{"compound": "adsorbed CHCHCCHCO on Ir(100)", "method": "rev-vdW-DF2", "minimum adsorbate–surface C–Ir distance [Å]": 2.03, "C–H bond length in the adsorbate [Å]": 1.10, "maximum C–C bond distance in the adsorbate [Å]": 1.50, "C–O bond length in the adsorbate [Å]": 1.22}